At the r2SCAN level, NaZn9Si2 in I41/amd shows an atomic volume of 15.9 A^3/atom. At the PBEsol level, LaCdZn2P3 (lanthanum cadmium zinc phosphide) in #186 shows a magnetic moment of 0.00 Bohr magnetons per atom. According to r2SCAN, B2BeC2Mg2Si in #156 has a modulus of rigidity of 112 GPa and an E of 272 GPa. At the r2SCAN+rVV10 level, AlAsSeZn in #160 shows an atomic volume of 22.6 A^3/atom. At the r2SCAN level, the (11-24) face of CaSe (calcium selenide) in #194 shows a surface formation energy of 0.67 J/m². According to r2SCAN, Tb4YN3 in R-3m (remark: 4f moments left out) has an energy gain of the FM state over the most stable alternative spin configuration of -8 meV per magnetic atom. At the r2SCAN+rVV10 level, ZnHfTaN3 in R3m shows a density ρ of 11.39 g/cm^3, a decomposition energy (negative if stable) of 104 meV per atom and a cohesive energy E_c of 6.42 eV/atom. At the r2SCAN+rVV10 level, the (10-10) surface of LiTaI6 in R-3 shows a surface formation energy of 0.22 J/m². At the r2SCAN+rVV10, harmonic level, AsSc2Te in #194 shows a r2SCAN frequency of the lowest optical mode at Γ (negative values denote imaginary frequencies) of 83 cm^-1, an ω_max(Γ) (r2SCAN, no LO-TO splitting) of 267 cm^-1, an ω_min at cell-doubling q-points (r2SCAN, negative if imaginary) of 45 cm^-1, a frequency of the most unstable phonon mode from r2SCAN (negative, or 0 if all modes are stable) of 0 cm^-1, a highest phonon frequency calculated with r2SCAN of 267 cm^-1 and a ⟨ω_ph⟩ (r2SCAN) of 173 cm^-1. According to strained cells' levels (r2SCAN, without spin-orbit coupling), AsGa4Sb3 in #121 has an electron deformation potential of 7.0 eV. At the a calculation of effective masses (r2SCAN on HSE06's structure, without spin-orbit coupling) level, Cs2Zn3Se4 (cesium zinc selenide) in #72 shows a m*_DOS,e of 0.23 mₑ, a valence-band DOS effective mass of 3.37 mₑ, a direction-averaged hole mass of 2.18 mₑ, a minimum interband spacing to the next-higher band over near-edge electron states of 0.62 eV, an electron effective mass in the lightest direction of 0.23 mₑ and a m*_e along the heaviest axis of 0.24 mₑ. At the r2SCAN level, Sc3Zr3TaN8 (scandium zirconium tantalum nitride) in #10 shows a magnetic moment of 0.00 Bohr magnetons per atom. At the r2SCAN level, ZrSi2 in P42/nmc shows a density ρ of 4.87 g/cm^3, a decomposition energy (negative if stable) of -4 meV per atom, a cohesive energy E_c of 5.67 eV/atom and a density of states at the Fermi energy of 0.20 per eV per atom. In experiments on ZrSi2 (orthorhombic, Cmcm), the density is 4880 kg/m³. At the r2SCAN level, DyMg7 in I4/mmm shows a second-largest principal plasma energy ħω_p as a fraction of the largest of 1, a flat-surface solar absorptance of 25 %, a light transmittance τ_v of a layer of thickness 200 nm under daylight illumination of 0.00 %, a localised surface plasmon Q factor (−ε_1/ε_2) for 555 nm light of 1.15, a spectral reflectance at 555 nm of 76 % and a 555 nm reflectivity contrast between light polarizations of 1 points. According to SCAN, Sr2Hg3CdO6 (strontium mercury cadmium oxide) in #193 has a magnetic moment of 0.00 Bohr magnetons per atom. According to r2SCAN, the (11-22) face of Hf5Al3N (hafnium aluminum nitride) in #193 has a workfunction of 3.76 eV. According to Boltzmann equation in r2SCAN+rVV10, Ca2MgBi2 in Pm (temperature: 300) has a mean relative phonon linewidth at 300 K (dispersion-corrected r2SCAN) of 2.8 % and an off-diagonal share of the phonon thermal conductivity at 300 K (r2SCAN including dispersion interactions) of 24 %. At the r2SCAN level, Na4Ca4Mn8Sn3Sb5 in P4mm shows a modulus of rigidity of 25 GPa and an E of 62 GPa. According to r2SCAN+U+rVV10, delafossite CuInO2 in #166 has a modulus of rigidity of 38 GPa and an E of 104 GPa. At the r2SCAN level, the (211) face of Tc5BeSi2 (technetium beryllium silicide) in #140 shows a surface formation energy of 2.63 J/m². According to r2SCAN+rVV10, InAlTe2 (indium aluminum telluride) in #122 has an atomic volume of 32.9 A^3/atom. At the r2SCAN level, orthorhombic NbO3Sr shows an optical transmission window width above the lowest-energy plasmon of 2.72 eV, a spectral bandwidth of optical hyperbolicity of 0.00 eV, a chroma √(a*² + b*²) of 87, a lightness L* of 62, an a* (+ red, − green) of 50 and a CIE 1976 colour parameter b* of 72. According to r2SCAN+U, Cu3InO6 in Cmmm has a density ρ of 6.40 g/cm^3 and a decomposition energy (negative if stable) of 112 meV per atom. At the r2SCAN level, Pt5Te4 (platinum telluride) in #14 shows a current spin polarisation (positive for majority spin) of 0.00 %, an ω_p,min over all directions of 2.80 eV, an intraband plasma frequency maximised over crystal directions of 3.59 eV, a ρ_0λ of 25.9 10⁻¹⁶ Ω m², a ρλ along the best axis of 22.0 10⁻¹⁶ Ω m² and a product of bulk resistivity and mean free path along the least favourable axis of 31.9 10⁻¹⁶ Ω m².